Calculated properties

Formula; Space group; Case; experimental value; Method; Result
Al2AsSb; C222; -3% uniaxial strain along [100]; -; PET-OMat-S (machine-learned potential); "E_strain 4.517 meV/atom; σ (uniaxial, tension positive) -1.739 GPa"
rock-salt calcia; -; -; band gap 6.9 eV (rocksalt); HSE06@PBE; calculated band gap 5.62 eV